- Zn₂PtNb₄ (Cmmm, no. 65): r2SCAN bulk elastic modulus 189 GPa
- ZrHfSc₂CN₃ (R3m, no. 160): r2SCAN bulk elastic modulus 233 GPa
- RhNiV (Imm2, no. 44): r2SCAN bulk elastic modulus 241 GPa
- Be₄Ir₃Co (Im3̄m, no. 229): r2SCAN bulk elastic modulus 235 GPa
- Mo₇MnCa₂Sr₅NaO₃₂ (P4̄, no. 81): r2SCAN+rVV10 bulk elastic modulus 74 GPa
- Y8O10(O2)F2 (P-1): r2SCAN bulk elastic modulus 141 GPa
- V₅O₁₂ (P1̄, no. 2): r2SCAN+U bulk elastic modulus 41 GPa
- Ba2EuZn2 (Cmcm): r2SCAN bulk elastic modulus 16 GPa
- Zn₆Ru (Fm3̄m, no. 225): r2SCAN bulk elastic modulus 121 GPa
- chalcopyrite BeCN₂: r2SCAN bulk elastic modulus 331 GPa
- Ni₃Hf₂Si₅ (Ibam, no. 72): r2SCAN bulk elastic modulus 183 GPa
- PdSb18Te9 (P2/m): r2SCAN+rVV10 bulk elastic modulus 37 GPa